Computed values

According to RPBE, Co diffusion along the Σ27 (115)[1-10] symmetric tilt grain boundary in fcc Cu (remark: the same calculation in r2SCAN missed its lab check) has a segregation energy from its most stable site in bulk Cu (negative if bound) of 0.03 eV.